Computed values

- amorphous HfO2 with 6.7 OH/nm², reaction Hf(NMe2)4 → HfC8H24N4(H)* (in which the surface's O-H bond parts, with what it took from the surface in brackets; Hf(NMe2)4 = tetrakis(dimethylamido)hafnium) at a full inhibitor layer of hexafluoroacetylacetone (enol) (bound by Hhfac + OH* → C5HO2F6* + H2O; 2.5 per nm²), 1.19 nm² supercell, gas pressure 10 Pa: transition-state theory on rev-vdW-DF2//r2SCAN+rVV10 (remark: not checked against measurements; an unconfirmed saddle; one patch of a glass that a learned potential made; with estimated vibrations) Arrhenius activation energy of the reaction from the adsorbed state (250 °C) 0.96 eV, log10 of the rate constant of the reaction from the adsorbed state in s⁻¹ (250 °C) -0.5, log10 of the forward rate per site in s⁻¹, ignoring the reverse reaction (250 °C) -11.4
- clean Ru(0001) surface, reaction Ru(dmbd)(CO)3 → C9H9O3Ru* + H* (by C-H scission; Ru(dmbd)(CO)3 = tricarbonyl(2,3-dimethylbutadiene)ruthenium) at a full inhibitor layer of butanal (bound by butanal → C4H7O* + ½ H2; 3.8 per nm²), supercell area of 1.57 nm²: optB88-vdW//r2SCAN+rVV10 (remark: not checked against measurements; an unconfirmed saddle; the inhibitors move aside, over an unknown barrier) transition-state energy (relative to the separated reactants) 0.84 eV, activation barrier (from the adsorbed state) 1.59 eV, shift of the transition-state energy by the inhibitor (inhibited less uninhibited surface, each at its best site) 3.71 eV
- zinc-blende GaAs (F-43m), As on Ga's site, charge +1, spin 1/2, about Td symmetry, nucleus: As with 4 Ga at 2.45 to 2.46 Å, 3.94 Å from the atom with the most spin, mean of 12 alike: PBEsol on HSE06 geometries quadrupole coupling eQVzz/h of ⁷⁵As 9.35 MHz, net spin on the atom (in its Voronoi cell) 0.010 electrons
- gaseous [BMe3]2: PBE0-D3(BJ) dipole moment 0.00 D, HOMO energy -8.50 eV, computed HOMO-LUMO gap 7.91 eV, zero-point energy 593.7 kJ/mol, standard entropy at 298 K 510 J/(mol K), harmonic wavenumber of the strongest infrared band 1325 cm-1
- gaseous tetramethylgermane (GeMe4), C atom (bonded to 3 H and Ge; one of 4 alike), gas phase, single molecule: r2SCAN ΔSCF on r2SCAN+rVV10 geometries core-level C 1s binding energy (from the vacuum level, calibrated to one measured line) 289.75 eV, core-level C 1s binding-energy shift (relative to C bonded to 4 H in gaseous CH4) -1.09 eV, initial-state part of the C 1s shift (relative to C bonded to 4 H in gaseous CH4) -0.01 eV, final-state (screening) part of the C 1s shift (relative to C bonded to 4 H in gaseous CH4) -1.08 eV
- amorphous In-Ga-Zn oxide (In:Ga:Zn = 1:3:2), O atom (neighbours Ga at 1.81 Å (which has 4 O), Zn at 1.99 Å (5 O), Zn at 2.03 Å (4 O)), defect-free, quenched sample 1, rearranged to a lower form, 1 eV broadening, energy scale calibrated to ZnO's measured peak: r2SCAN with a full core hole (remark: not checked against measurements; a learned potential made the glass) peak cross-section of the O K-edge absorption (1st of 3 peaks) 0.94 Mb, peak cross-section of the O K-edge absorption (2nd of 3 peaks) 0.71 Mb, peak cross-section of the O K-edge absorption (3rd of 3 peaks) 0.48 Mb
- a-InGaZnO4 obtained at a quenching rate of 3 K ps⁻¹, In atom (bonded to 5 O; 2.50 Å from the defect) (the lower in coupling of 2 such) at an O vacancy holding two H (charge +2; as one H on metal and a hydroxyl; the missing O was bonded to 2 In and 1 Zn; nearest metals In at 2.1 Å, Zn at 2.1 Å, In at 2.2 Å, Ga at 2.9 Å and Zn at 3.4 Å): r2SCAN (remark: such values missed their lab check, which had only other elements; a learned potential made the glass) quadrupole coupling C_Q of ¹¹⁵In 355 MHz, field-gradient asymmetry η 0.80
- CoSi2 (Fm-3m), Re on Co's site: PBEsol (remark: not checked against measurements) formation energy relative to that of Re's most stable site (extreme Co-rich limit, where a native defect costs no energy) 1.20 eV, formation energy relative to that of Re's most stable site (extreme Si-rich limit, where a native defect costs no energy) 0.34 eV, formation energy relative to that of Re's most stable site (chemical potentials midway between their two extremes) 0.77 eV
- splitting of adsorbed CHCHCHCHC into adsorbed CCHCHCHC and one hydrogen adatom on the silicon-terminated (10-11) plane of hexagonal MoSi2: RPBE//rev-vdW-DF2 (remark: not checked against measurements) reaction energy (each species adsorbed separately) 0.31 eV
- Cl atom adsorbed on the clean Al(111) surface, adsorbate density 0.91 nm^-2: RPA@PBEsol//r2SCAN+rVV10 (remark: not checked against measurements) adsorption energy (negative if bound) -3.20 eV
- Cu on Ni's site in amorphous Ni55W45, mean over sites: r2SCAN (remark: a learned potential made the glass) Bader charge of Cu -0.27 e, Bader volume of Cu 11.3 Å³, magnetic moment of Cu 0.0 μB, distance from Cu to its nearest atom 2.35 Å
- bcc Mo(110) / Al2Mo-terminated R-3c Al5Mo(0001) junction, lowest layer listed first, 15 and 5 surface cells matched, strain within 2.7%, close-packed rows parallel: RPBE (remark: the same calculation in r2SCAN missed its lab check; an idealized interface) work of adhesion (between the lower Mo and the upper Al5Mo) 3.76 J/m²
- the aqueous cleavage of the Si-Cl bond of Si(OSiH3)(OH)2-Cl (a cluster model of SiO2 with leftover Cl) by acid hydrolysis with H3O⁺, 3 further explicit waters, etchant at 1 mol/L, associative path: ωB97M-V/SMD//B3LYP-D4 (remark: this method missed its lab check; probably too high, as the hydronium must stay beside the bond) Gibbs energy of the reactant complex relative to the separated reactants (25 °C) 32.2 kJ/mol, Gibbs energy of the first transition state relative to the separated reactants (Si-O forms, 25 °C) 59.6 kJ/mol, Gibbs energy of the intermediate relative to the separated reactants (adduct, 25 °C) 57.2 kJ/mol, Gibbs energy of the second transition state relative to the separated reactants (Si-Cl breaks and H transfer, 25 °C) 61.2 kJ/mol, Gibbs energy of the product complex relative to the separated reactants (25 °C) 32.5 kJ/mol
- CH3 adlayer on Al-terminated Al3Ta(110), A = 1.4 nm²: r2SCAN+rVV10//rev-vdW-DF2 (remark: not checked against measurements; the surface itself rearranges; at best metastable in rev-vdW-DF2) mean adsorption energy per adsorbate (negative if bound) (10.0 per nm²) -1.52 eV
- gas-phase dissociation PMe2(OtBu) → PMe(OtBu) + CH3: r2SCAN-D4//ωB97X-D3(BJ) (remark: not checked against measurements) bond dissociation energy at 0 K 2.75 eV
- NH3-mediated hydrolytic cleavage of the Si–Si bond of the silicon model cluster Si(OH)3-SiH3 in water, associative attack at 1 molar etchant, with 3 more water molecules included explicitly: ωB97M-V/SMD//B3LYP-D4 (remark: this method missed its lab check; the change with temperature is unreliable) Gibbs energy barrier at 80 °C (largest rise from the reactants or any minimum reached first) 74.8 kJ/mol, log10 of the Eyring rate per bond in s⁻¹ (80 °C, 1 mol/L of etchant) 1.8